We ran PBEsol+DMFT on rhombohedral MnRu$_{2}$Ga (space group R-3m) (-0.75% (10-10) biaxial strain) and found that its largest paramagnetic-state d-shell local moment at long times is 2.817 Bohr magnetons and its maximum instantaneous local moment of a d shell is 3.148 Bohr magnetons.
When trigonal Hf$_{3}$SSe$_{2}$Te$_{3}$ (space group P3m1) (+1.6% (0001) biaxial strain) is calculated with DFT (LDA), the DOS within ~0.2 eV of E$_{F}$ is 0.227 states/eV per atom.
We ran hybrid DFT (HSE06) on AgI3 (space group R-3m) and found that its calculated smallest direct gap is 1.131 eV.
We ran DFT (r2SCAN) on tetragonal Cs$_{2}$HI (space group P4/mbm) (-0.5% (001) biaxial strain) and found that its direction-averaged hole mass m$_{h}$ (harmonic mean) is 3.178 m0, its E$_{strained}$ − E$_{unstrained}$ is 0.201 meV per atom and its avg. in-plane stress (+ = tension) is -0.114 GPa.
We ran DFT-PBEsol on trigonal Pt$_{2}$PdFe$_{3}$ (space group P3m1) and found that its lowest optical phonon frequency at Γ (imaginary shown as negative) is -88.49 cm⁻¹.
We ran mBEEF on tetragonal Ta$_{3}$NbMo$_{4}$ (space group P4/mmm) and found that its DOS within ~0.2 eV of E$_{F}$ is 0.610 states/eV per atom.
When WSb2 (space group Pa-3) is calculated with DFT (r2SCAN), the volumetric mass density is 9.509 g/cm^3, the average nearest-neighbour interatomic distance is 2.755 angstrom, the unit-cell parameter a is 6.683 angstrom and the smallest separation between any tungsten atom and another atom is 2.755 angstrom.
We ran vdW-DF2 on rhombohedral Cr$_{2}$Ir$_{2}$C (space group R-3m) and found that its heat of formation is -0.2 eV per atom.
We ran BLYP on rhombohedral NaIn$_{2}$TiCl$_{6}$ (space group R-3) and found that its DOS within ~0.2 eV of E$_{F}$ is 0.725 states/eV per atom, its spin polarisation of the electronic states near the Fermi level is 100 % and its highest spin magnetic moment among all atomic sites is 0.945 Bohr magnetons.
We ran hybrid DFT (HSE06) on Li2CdSTe (space group P3m1) (+4.5% biaxial strain in the (0001) plane, other dimensions held) and found that its average nearest-neighbour interatomic distance is 2.680 angstrom, its distance from cadmium to the closest atom in its first coordination shell is 2.544 angstrom and its maximum distance from Cd to its first-shell neighbors is 2.838 angstrom.
When CdClI (space group C2/m) is calculated with r2SCAN+D3(BJ), the direction-averaged hole mass m$_{h}$ (harmonic mean) is 0.877 m0, the polycrystalline shear modulus in the Voigt-Reuss-Hill approximation is 7.60 GPa, the isotropic Young's modulus in the Voigt–Reuss–Hill (VRH) scheme is 20.24 GPa and the isotropic Poisson ratio (VRH) is 0.331.
When tetragonal Mn$_{3}$GeTe$_{4}$ (space group I-42m) (at the lattice parameters of Cu$_{3}$GeTe$_{4}$) is calculated with DFT (r2SCAN), the calculated E$_{gap}$ is 0.0 eV.
When rhombohedral Na$_{4}$CdAs$_{2}$ (space group R-3m) (under biaxial strain of +2.4% in the (0001) plane, other dimensions fixed) is calculated with hybrid DFT (HSE06), the m$_{e}$* is 0.16 m0.
We ran hybrid DFT (HSE06) on monoclinic Ag$_{5}$Au$_{2}$ (space group C2/m) (+2% (100) biaxial strain) and found that its DOS within ~0.2 eV of E$_{F}$ is 0.229 states/eV per atom.
When TaCo6Ti5 (space group Cmmm) is calculated with PET-OMat-S (machine-learned potential), the lowest optical phonon frequency at Γ (imaginary shown as negative) is 103.5 cm⁻¹.
We ran r2SCAN+D3(BJ) on rhombohedral InBi$_{2}$Te$_{4}$ (space group R3m) (R3m-type order, 30% pairs of dissimilar atoms) and found that its heat of formation is -0.3 eV per atom.